{"compound": "W3MoSi8", "space_group": "C2/m", "system": "at 2.5 GPa", "method": "PBE", "average volume per atom [Å³/atom]": 13.6}